Computed values

The (0001) surface plane of corundum-type gallium oxide (4.5 Å thick layer) was studied in LDA, where its calculated band gap E_g equals 2.30 eV. As measured, bulk Ga2O3 (α, corundum, R-3c) has a band gap of 5.1 eV. Within PBE, the (100) surface plane of Al₅Ni (space group C2/m) (6.7 Å thick layer) is found to have a vacuum work function of 4.11 eV. Neutral antisite Ge on the Sn sublattice (next to 2 Ge and 2 Sn) in ordered Ge₀.₂₅Sn₀.₇₅ (space group P2/m) (supercell of 32 atoms, under tin-rich conditions) was studied in LDA, where its formation energy equals 0.08 eV. The (11-20) surface plane of AgLaO₂ (space group R-3m) (3.8 Å thick layer) was studied in HSE06@PBE, where its calculated minimum direct energy gap equals 4.181 eV.